* reaction Mo(N(CH3)2)4(g) → Mo(s) + 4 CH3NCH2(g) + 2 H2(g): rev-vdW-DF2 (remark: this method missed its lab check, putting depositions too far uphill) electronic reaction energy 3.22 eV, reaction free energy with each gas at 1 bar (200 °C) -0.96 eV, reaction free energy with each gas at 1 bar (300 °C) -1.69 eV, reaction free energy with each gas at 1 bar (400 °C) -2.42 eV
* reaction 1/3 Ru3(CO)12(g) + 2 O2(g) → Ru(s) + 4 CO2(g): optB88-vdW//rev-vdW-DF2 (remark: this method missed its lab check, putting depositions too far uphill) electronic reaction energy -9.40 eV, reaction free energy with each gas at 1 bar (200 °C) -10.15 eV, reaction free energy with each gas at 1 bar (300 °C) -10.31 eV, reaction free energy with each gas at 1 bar (400 °C) -10.47 eV
* reaction Rh(Me-amd)(CO)2(g) → Rh(s) + 1/2 CH3NC(CH3)NCH2(g) + HCN(g) + 2 CO(g) + CH4(g), Me-amd: N,N'-dimethylacetamidinate: rev-vdW-DF2 (remark: this method missed its lab check, putting depositions too far uphill) electronic reaction energy 2.63 eV, reaction free energy with each gas at 1 bar (200 °C) -0.04 eV, reaction free energy with each gas at 1 bar (300 °C) -0.53 eV, reaction free energy with each gas at 1 bar (400 °C) -1.02 eV